{"compound": "reaction Ir(CH2CHCHCH2)(Cp)* → Ir(CH2CHCCH2)(Cp)* + H* on Ir(111) precovered with 1.9 (Cp) per nm²", "system": "1.61 nm² surface supercell", "method": "r2SCAN+rVV10//rev-vdW-DF2", "remark": "the same calculation in rev-vdW-DF2 missed its lab check on clean surfaces' barriers; the layer has a lower arrangement that the search missed", "activation energy from the adsorbed reactant [eV]": 0.22}